DFT results

- yttrium monosilicide (YSi) (space group Pnma, #62), (2 1 0) face, outermost layer Si, subsurface Y: r2SCAN meta-GGA workfunction 3.65 eV
- WC-type MoN (space group P-6m2), (10-11) surface, ending in N over Mo: r2SCAN meta-GGA workfunction 4.23 eV [experiment: MoN (phase not stated): work function = 5.33 eV (capacitor top electrode material)]
- CaYAu2Ga4(0 0 1) (space group Amm2, #38), outermost layer Y, subsurface 2 Ga: r2SCAN meta-GGA workfunction 3.44 eV
- Ca11Bi10(1 0 1) (space group I4/mmm, #139), outermost layer half a plane of Ca, subsurface 2 Bi: r2SCAN+rVV10 workfunction 3.81 eV
- CaNi2Si2(1 0 1) (space group I4/mmm, #139), outermost layer Ca, subsurface Ni: r2SCAN meta-GGA workfunction 2.21 eV
- BaPdSi(1 1 1) (space group P213, #198), outermost layer Pd, subsurface 3 Si: r2SCAN meta-GGA workfunction 3.67 eV
- YRuB2(0 0 1) (space group Pnma, #62), outermost layer Ru, subsurface Y: r2SCAN meta-GGA workfunction 3.03 eV
- BaPdGe3(1 0 1) (space group I4mm, #107), outermost layer half a plane of Ba, subsurface Ge and Pd: r2SCAN meta-GGA workfunction 2.52 eV
- Ti6PdSb(1 1 0) (space group Pm-3, #200), outermost layer 2 Ti, subsurface 2 Ti and 2 Ti: r2SCAN meta-GGA workfunction 3.37 eV
- La2Ir3Ge5(1 1 0) (space group Ibam, #72), outermost layer La, subsurface 2 Ge: r2SCAN meta-GGA workfunction 3.30 eV
- Mn3AuN(1 1 1) (space group Pm-3m, #221), outermost layer N, subsurface Mn3Au: r2SCAN meta-GGA workfunction 4.88 eV
- SrMnRuAs2 (space group I-4m2), (103) surface, ending in Ru over As: r2SCAN meta-GGA workfunction 4.05 eV
- FeRuO4(1 1 -1) (space group P21/c, #14), outermost layer 0.75 O (out of O), subsurface FeRuO2: r2SCAN meta-GGA workfunction 5.94 eV
- Co5Ga3(0 0 1) (space group Cmmm, #65), outermost layer Co3Ga, subsurface Co2Ga2: r2SCAN meta-GGA workfunction 4.60 eV
- InAlBi2(0 0 1) (space group I-42d, #122), outermost layer 2 Bi, subsurface InAl: r2SCAN+rVV10 workfunction 4.67 eV
- DyMo6S8(11-20) (space group R-3, #148), outermost layer half a plane of S, subsurface half a plane of S and Mo: r2SCAN meta-GGA workfunction 5.22 eV
- Ti2Rh(0 0 1) (space group I4/mmm, #139), outermost layer Rh, subsurface Ti: r2SCAN meta-GGA workfunction 4.02 eV
- Ta4W3Fe (space group Pmmm), (011) surface, ending in TaW over TaW and TaW: r2SCAN meta-GGA workfunction 3.97 eV
- CrB-type tungsten monoboride(1 1 1), outermost layer B, subsurface W: r2SCAN meta-GGA workfunction 4.78 eV
- Ho3FeB7 (space group Cmcm), (001) surface, ending in B over B and HoFeB: r2SCAN meta-GGA workfunction 4.21 eV
- Cu4SnP10 (space group R3m), (01-12) surface, ending in half a plane of CuP2 over Sn: r2SCAN meta-GGA workfunction 4.91 eV
- AgPdRhO4(1 1 0) (space group Imma, #74), outermost layer half a plane of Ag, subsurface 2 O: r2SCAN meta-GGA workfunction 5.08 eV
- RuSbAs(0 1 1) (space group Pmn21, #31), outermost layer half a plane of Sb, subsurface As: r2SCAN meta-GGA workfunction 4.84 eV
- Ca3Ni4Ga4(2 1 1) (space group I-43m, #217), outermost layer NiGa (out of CaNiGa), subsurface 2 Ni: r2SCAN meta-GGA workfunction 3.85 eV